DFT results

A surface Hf atom (bonded to 6 O; 1.3 Å below the surface's top heavy atom; one of 2 alike) of bare amorphous HfO2 was studied in r2SCAN on r2SCAN+rVV10 geometries (remark: one small patch, and a learned potential made the glass), where its Bader atomic charge q(Hf) in the electronic ground state equals 2.59 e, its Bader charge on core-ionised Hf, counting the hole's positive charge equals 2.73 e and its range of initial-state Hf 4f7/2 core-level shifts among like atoms (max − min) equals 0.42 eV.